| formula | symmetry | system | method | remark | net magnetic moment [μB per atom] |
|---|---|---|---|---|---|
| tetragonal Sr2Fe2OSe2F2 | I4/mmm | P = 8 GPa | DFT (PBEsol) | doubtful: two programs disagree under PBEsol | 0.60 |